Computed values

the removal of one fluorine atom from an isolated (SiF$_{3}$)$_{2}$O molecule to leave SiF$_{3}$OSiF$_{2}$ (parent molecule: hexafluorodisiloxane) was studied in r2SCAN-D4//ωB97X-D3(BJ) (remark: not checked against measurements), where its bond cleavage energy at 0 K equals 6.86 eV. the gas-phase dissociation GeHFCl → GeHCl + F was studied in B2GP-PLYP-D3(BJ)//ωB97X-D3(BJ) (remark: not checked against measurements), where its bond cleavage energy at 0 K equals 3.83 eV. An N atom (bonded to 3 H, and to Mo of the surface) of intact adsorbed NH3 on Mo(110), with half a layer of O in threefold hollows (2×1) (coverage 0.89 per nm²) was studied in r2SCAN ΔSCF on r2SCAN+rVV10 geometries, where its N 1s BE (vs. E$_{F}$, one-point calibration to experiment) equals 400.30 eV. Ca-Ti co-doped wurtzite GaN with 4.17% Ca and 4.17% Ti on the cation sites (zero stress, one Ga$_{44}$Ca$_{2}$Ti$_{2}$N$_{48}$ special quasirandom structure (SQS)) was studied in PBEsol (remark: not checked against measurements), where its unit-cell edge length a equals 3.211 angstrom and its lattice parameter c equals 5.204 angstrom. EtOH adsorbed on Si(100)-(2×1), with one F on each dimer atom (coverage 0.85 per nm², intact) was studied in rev-vdW-DF2//r2SCAN+rVV10 (remark: not checked against measurements), where its adsorption energy E$_{ads}$ (negative = exothermic) equals -0.54 eV. Within r2SCAN on HSE06 geometries, a $\mathrm{V_{Si}}$-$\mathrm{O_{C}}$ pair in β-SiC (3C structure, spin-1/2 center with net charge -1 and roughly Cs symmetry) is found to have a sum of C atomic spin populations of 0.97 electrons, a sum of O atomic spin populations of 0.00 electrons and a sum of Si atomic spin populations of 0.03 electrons. A $\mathrm{V_{O}}$-$\mathrm{Al_{Hf}}$ pair in ordered Hf$_{0.5}$Zr$_{0.5}$O$_{2}$ [Pc, monoclinic] (polar orthorhombic phase, Hf and Zr in alternate (001) planes, charge -1, on the O site with 2 Hf at 2.13 to 2.25 Å and 2 Zr at 2.13 to 2.26 Å, atom: Al with 6 O at 1.90 to 2.15 Å, part of the defect) was studied in r2SCAN ΔSCF (remark: such values missed their lab check, which had only other elements), where its Al 2p XPS chemical shift vs. Al on the Hf site (q = -1) equals -0.29 eV, its initial-state contribution to the Al 2p core-level shift relative to substitutional Al on the Hf site in charge state -1 equals -0.31 eV and its core-hole screening contribution to the Al 2p binding-energy shift with respect to substitutional Al_Hf with charge -1 equals 0.02 eV. Within CCSD(T)//ωB97X-D3(BJ), the gas-phase dissociative electron attachment e⁻ + AlMe(iPr) → Al(iPr) + CH3⁻ (remark: not checked against measurements) is found to have a 0 K thermochemical threshold energy of 1.80 eV.